## BaCu6Ge2 (P4/mmm)
r²SCAN results
plasma frequency ωp: 4.99 eV
root-mean-square Fermi velocity: 6.56 ×10⁵ m/s
interconnect figure of merit ρλ: 13.7 ×10⁻¹⁶ Ω m²
lowest plasma frequency ωp: 3.12 eV
ħω_p (max): 5.70 eV
ρλ product along the best axis: 10.6 ×10⁻¹⁶ Ω m²

## ErPtGa (Pnma)
r²SCAN results
plasma frequency ωp: 4.23 eV
root-mean-square Fermi velocity: 5.27 ×10⁵ m/s
interconnect figure of merit ρλ: 15.3 ×10⁻¹⁶ Ω m²
lowest plasma frequency ωp: 3.44 eV
ħω_p (max): 4.67 eV
ρλ product along the best axis: 12.2 ×10⁻¹⁶ Ω m²

## MgFe2Pt9 (P4/mmm)
r²SCAN results
plasma frequency ωp: 3.81 eV
root-mean-square Fermi velocity: 3.43 ×10⁵ m/s
interconnect figure of merit ρλ: 12.9 ×10⁻¹⁶ Ω m²
lowest plasma frequency ωp: 2.41 eV
ħω_p (max): 4.35 eV
ρλ product along the best axis: 10.1 ×10⁻¹⁶ Ω m²

## FeNiIr4Ga2 (P4/mmm)
r²SCAN results
plasma frequency ωp: 4.49 eV
root-mean-square Fermi velocity: 3.99 ×10⁵ m/s
interconnect figure of merit ρλ: 14.2 ×10⁻¹⁶ Ω m²
lowest plasma frequency ωp: 4.30 eV
ħω_p (max): 4.59 eV
ρλ product along the best axis: 13.3 ×10⁻¹⁶ Ω m²

## Au7Bi2 (R-3m)
r²SCAN results
plasma frequency ωp: 2.49 eV
root-mean-square Fermi velocity: 5.30 ×10⁵ m/s
interconnect figure of merit ρλ: 44.0 ×10⁻¹⁶ Ω m²
lowest plasma frequency ωp: 2.47 eV
ħω_p (max): 2.51 eV
ρλ product along the best axis: 42.9 ×10⁻¹⁶ Ω m²

## MgCo3P2 (C2/m)
r²SCAN results
plasma frequency ωp: 2.36 eV
root-mean-square Fermi velocity: 2.45 ×10⁵ m/s
interconnect figure of merit ρλ: 22.8 ×10⁻¹⁶ Ω m²
lowest plasma frequency ωp: 1.12 eV
ħω_p (max): 3.08 eV
ρλ product along the best axis: 13.0 ×10⁻¹⁶ Ω m²

## VCrFe14 (Cmmm)
r²SCAN results
plasma frequency ωp: 4.21 eV
root-mean-square Fermi velocity: 4.34 ×10⁵ m/s
interconnect figure of merit ρλ: 13.5 ×10⁻¹⁶ Ω m²
lowest plasma frequency ωp: 3.87 eV
ħω_p (max): 4.49 eV
ρλ product along the best axis: 12.1 ×10⁻¹⁶ Ω m²

## TaFeB (P-62m)
r²SCAN results
plasma frequency ωp: 2.32 eV
root-mean-square Fermi velocity: 2.37 ×10⁵ m/s
interconnect figure of merit ρλ: 25.1 ×10⁻¹⁶ Ω m²
lowest plasma frequency ωp: 1.78 eV
ħω_p (max): 3.13 eV
ρλ product along the best axis: 15.0 ×10⁻¹⁶ Ω m²

## Co4Zn9 (I-43m)
r²SCAN results
plasma frequency ωp: 4.18 eV
root-mean-square Fermi velocity: 4.65 ×10⁵ m/s
interconnect figure of merit ρλ: 20.5 ×10⁻¹⁶ Ω m²
transport spin polarization: 95 %

## Ti3NbFe4 (P4/mmm)
r²SCAN results
plasma frequency ωp: 5.00 eV
root-mean-square Fermi velocity: 4.43 ×10⁵ m/s
interconnect figure of merit ρλ: 9.29 ×10⁻¹⁶ Ω m²
lowest plasma frequency ωp: 4.74 eV
ħω_p (max): 5.13 eV
ρλ product along the best axis: 8.77 ×10⁻¹⁶ Ω m²

## Mg4Ga3 (P-3)
r²SCAN results
plasma frequency ωp: 5.04 eV
root-mean-square Fermi velocity: 8.15 ×10⁵ m/s
interconnect figure of merit ρλ: 17.5 ×10⁻¹⁶ Ω m²
lowest plasma frequency ωp: 3.60 eV
ħω_p (max): 7.09 eV
ρλ product along the best axis: 10.3 ×10⁻¹⁶ Ω m²

## Ti3Ru4Al (I4/mmm)
r²SCAN results
plasma frequency ωp: 4.15 eV
root-mean-square Fermi velocity: 5.40 ×10⁵ m/s
interconnect figure of merit ρλ: 16.3 ×10⁻¹⁶ Ω m²
lowest plasma frequency ωp: 3.54 eV
ħω_p (max): 4.43 eV
ρλ product along the best axis: 14.3 ×10⁻¹⁶ Ω m²

## LaNi2SnAs (P4/nmm)
r²SCAN results
plasma frequency ωp: 3.73 eV
root-mean-square Fermi velocity: 3.65 ×10⁵ m/s
interconnect figure of merit ρλ: 15.5 ×10⁻¹⁶ Ω m²
lowest plasma frequency ωp: 2.64 eV
ħω_p (max): 4.18 eV
ρλ product along the best axis: 12.2 ×10⁻¹⁶ Ω m²

## La2RuCuZn (P21/m)
r²SCAN results
plasma frequency ωp: 2.74 eV
root-mean-square Fermi velocity: 3.09 ×10⁵ m/s
interconnect figure of merit ρλ: 22.2 ×10⁻¹⁶ Ω m²
lowest plasma frequency ωp: 1.90 eV
ħω_p (max): 3.48 eV
ρλ product along the best axis: 15.0 ×10⁻¹⁶ Ω m²

## La2In2Ga (C2/m)
r²SCAN results
plasma frequency ωp: 2.07 eV
root-mean-square Fermi velocity: 2.78 ×10⁵ m/s
interconnect figure of merit ρλ: 34.8 ×10⁻¹⁶ Ω m²
lowest plasma frequency ωp: 1.82 eV
ħω_p (max): 2.28 eV
ρλ product along the best axis: 27.2 ×10⁻¹⁶ Ω m²

## RhPt4B3 (Cc)
r²SCAN results
plasma frequency ωp: 3.73 eV
root-mean-square Fermi velocity: 4.79 ×10⁵ m/s
interconnect figure of merit ρλ: 18.3 ×10⁻¹⁶ Ω m²
lowest plasma frequency ωp: 3.69 eV
ħω_p (max): 3.77 eV
ρλ product along the best axis: 16.4 ×10⁻¹⁶ Ω m²